Calculated properties

Crystal	Space group	System	Functional	Result	lab value
B20 MnSi	P213	-1% biaxial strain in the (001) plane	DFT-PBEsol	DOS near EF (about ±0.2 eV) 0.666 states/eV per atom; spin polarisation of the electronic states near the Fermi level -44.55 %; highest spin magnetic moment among all atomic sites 1.000 Bohr magnetons	unstrained MnSi (cubic B20, P213): ordered moment = 0.4 μB (for Mn, helimagnetic ordered state)
CuSn	P63/mmc	same cell size and shape as AuSn	WC	DOS near EF (about ±0.2 eV) 0.414 states/eV per atom; avg. Fermi velocity vF 10.12 10⁵ m/s	-
PtRuGeSi	P4mm	-	DFT-PBE	DOS near EF (about ±0.2 eV) 0.556 states/eV per atom; avg. Fermi velocity vF 3.321 10⁵ m/s; spin polarisation of the electronic states near the Fermi level 18.90 %; highest spin magnetic moment among all atomic sites 0.424 Bohr magnetons	-
AuCuSn8	C222	+4.5% shear, axes [100] and [001]	DFT-PBEsol	DOS near EF (about ±0.2 eV) 0.456 states/eV per atom; E_strained − E_unstrained 6.143 meV/atom; τ_shear 1.709 GPa	-
Ni6Si2Ge	P-6	15 GPa	DFT-PBEsol	DOS near EF (about ±0.2 eV) 0.399 states/eV per atom	-
CSi9	Cm	-	optB88-vdW	DOS near EF (about ±0.2 eV) 0.029 states/eV per atom	-
ordered NbTe1.5Se0.5	P3m1	-	PBE+D3(BJ)	DOS near EF (about ±0.2 eV) 0.852 states/eV per atom	-
PbSiC2	Pmm2	-	rSCAN	DOS near EF (about ±0.2 eV) 0.318 states/eV per atom; avg. Fermi velocity vF 7.480 10⁵ m/s	-
VWS2Se2	-	sheet, on the lattice of NbWS2Se2	DFT-PBEsol	DOS near EF (about ±0.2 eV) 0.553 states/eV per atom	-
SrNbO3	Pm-3m	same cell size and shape as SrTiO3	DFT-r2SCAN	DOS near EF (about ±0.2 eV) 0.208 states/eV per atom	-
ordered Mn3Sn0.5Ge0.5C	P4/mmm	-	DFT-PBE	DOS near EF (about ±0.2 eV) 0.702 states/eV per atom; spin polarisation of the electronic states near the Fermi level -38.56 %; highest spin magnetic moment among all atomic sites 1.071 Bohr magnetons	-
NbZrN2	P3m1	+0.75% shear, axes [0001] and [1-100]	vdW-DF	DOS near EF (about ±0.2 eV) 0.738 states/eV per atom; avg. Fermi velocity vF 2.770 10⁵ m/s; E_strained − E_unstrained 0.095 meV/atom; τ_shear 0.285 GPa	-